We ran transition-state theory on optB88-vdW//r2SCAN+rVV10 (no better than guessing on published processes) on the initial uptake of SiH4 with no inhibitor on Si(110), with one H on each top Si atom versus amorphous SiO2 with 4.1 OH per nm² (partial pressure of the precursor: 10 Pa) (remark: r2SCAN+rVV10 missed its lab check on sticking probabilities; first steps on ideal surfaces, not a film's selectivity; one patch of a glass that a learned potential made; the slab has a lower form; this approach missed its lab check on selectivity; uptake on H-terminated Si(110) may be too low) and found that its log10 of the uptake rate on H-terminated Si(110) over that on SiO2 (400 °C) is -8.7, its log10 of the uptake rate on H-terminated Si(110) over that on SiO2 (500 °C) is -7.3 and its log10 of the uptake rate on H-terminated Si(110) over that on SiO2 (600 °C) is -6.3.